Sr$_5$OSe$_4$ [I4] | r2SCAN+rVV10 | root-mean-square displacement of strontium along the c axis at 298 K: 0.101 Å | rms thermal displacement of Sr atoms normal to the c axis at 298 K: 0.109 Å | root-mean-square displacement of oxygen along the c axis at 298 K: 0.112 Å | rms thermal displacement of O atoms normal to the c axis at 298 K: 0.141 Å | root-mean-square displacement of selenium along the c axis at 298 K: 0.097 Å | rms thermal displacement of Se atoms normal to the c axis at 298 K: 0.095 Å
HgCdTe$_2$ [Pnma], calculated at 300 K | r2SCAN+rVV10 | cubic anharmonicity of the forces at classical thermal amplitudes as a percentage of the harmonic term: 27 | four-phonon scattering as a percentage of all scattering of heat-carrying phonons: 33 | percentage contribution of tunneling to thermal conductivity: 26
BaGa$_{12}$O$_{19}$ (barium hexagallate) [P6$_3$mc] | DFT (r2SCAN) | max. thickness-shear k²: 1.0 % | maximum effective transverse piezoelectric coefficient e$_{31}$,f: 0.33 C m⁻² | maximum piezoelectric energy-harvesting figure of merit (FOM): 0.92 GPa
PtF4 [Fdd2], holes | r2SCAN+SOC (remark: The undoped crystal's own electrons and holes change the coefficient by 10 μV/K or more up to 10¹⁸ per cm³ at 900 K, and the second set's often at heavier doping and lower temperature too. Those values hang on the gap, and on giving electrons and holes the same relaxation time. r2SCAN usually makes a gap too narrow. HSE06 gives these bands a gap of 3.33 eV; The holes are so heavy that they may hop rather than move in bands, which the calculation assumes) | maximum S²σ/τ at room temperature: 6.9 ×10¹⁰ W/(m K² s) | maximum S²σ/τ at 600 K: 8.0 ×10¹⁰ W/(m K² s) | maximum S²σ/τ at 900 K: 8.5 ×10¹⁰ W/(m K² s)
β-NaFeO2-type lithium indium disulfide | DFT (r2SCAN) | clamped-ion dielectric permittivity ε(∞): 4.58 | ionic contribution to the dielectric constant: 2.95 | refractive index n: 2.14 | Δn: 0.043 | reflectance in the transparent region below the gap: 0.132 | electronic polarizability α$_e$: 11.9 Å³ per formula unit [experiment: refractive index = 2.1841 (single crystal, at 650 nm, least principal value, as-grown)]
CuIrAsO6 [P-31c] | DFT (r2SCAN) (remark: has imaginary modes; may be too low, without LO-TO splitting) | ω$_{max}$: 683 1/cm
MgCdTe$_2$ [Pmn2$_1$] | DFT (r2SCAN) | Frohlich mass (hole): 0.67 mₑ | Frohlich mass (electron): 0.17 mₑ
BaZn(CN$_2$)$_2$ [Pbca] | DFT (r2SCAN) | one-dimensional rms displacement of Ba atoms at 0 K: 0.040 Å | one-dimensional rms displacement of Zn atoms at 0 K: 0.047 Å | one-dimensional rms displacement of C atoms at 0 K: 0.060 Å | one-dimensional rms displacement of N atoms at 0 K: 0.066 Å